Q: What does DFT (PBEsol) give for Mg4BeZnS4Se2 [Amm2, no. 38]?
A: The mean nearest-neighbour (NN) distance of beryllium for a coordination number of 6 is 2.525 Å.